Calculated properties

formula & space group & case & method & remark & result \\
\hline
A15 niobium-tin & Pm3̄n & -2% (110) biaxial strain & DFT-r2SCAN & doubtful: the cells may differ in a second way, such as a distortion that only some of them made, so their differences needn't come from the stated change & mean density of states in a window of roughly ±0.2 eV centred on E_F 1.150 states/eV per atom \\
Sc₆In₂N & Fm3̄m & +3% (111) biaxial strain & rSCAN & - & mean density of states in a window of roughly ±0.2 eV centred on E_F 1.012 states/eV per atom \\
AlB₄NSb₄ & R3m & at 5 gigapascals & DFT-r2SCAN & - & mean density of states in a window of roughly ±0.2 eV centred on E_F 0.231 states/eV per atom \\
Fe₆BSi₂ & P6̄2m & -1.5% (0001) biaxial strain & DFT-r2SCAN & - & mean density of states in a window of roughly ±0.2 eV centred on E_F 0.370 states/eV per atom; spin polarisation near the Fermi level -54.30 %; largest atomic spin magnetic moment 2.495 μ_B; E_strained − E_unstrained 5.175 meV/atom; direction-averaged in-plane stress σ_ip (positive for tension) -5.166 GPa \\